Calculated properties

[PBEsol+DMFT] Zr3Ru2Fe in P4/mmm, at 12 GPa: largest paramagnetic-state d-shell local moment at long times = 0.312 μB, largest instantaneous d-shell moment m_inst = 1.691 μB, mass enhancement m*/m = 1.307
[Stillinger-Weber (force field)] ordered Hg0.75Zn0.25S0.5Se0.5 in P3m1, no. 156, +1% strain applied along the [1-100] axis: volume = 25.2 Å³ per atom
[DFT-r2SCAN] ordered Cd0.2Zn0.8Se0.4Te0.6 in C2/m, no. 12, pressure: 1.5 GPa: unit cell dimension a = 13.32 Å, b-axis lattice constant = 3.879 Å, lattice parameter c = 9.879 Å, mass per unit volume = 6.758 g/cm3, avg. NN distance rNN = 2.651 Å
[DFT-r2SCAN] Bi2Ge2Se7 in C2/m: mass per unit volume = 5.522 g/cm3, avg. NN distance rNN = 2.454 Å, unit cell dimension a = 9.550 Å, b-axis lattice constant = 11.29 Å, lattice parameter c = 6.329 Å, angle between the a and c axes of the conventional cell = 100.4 °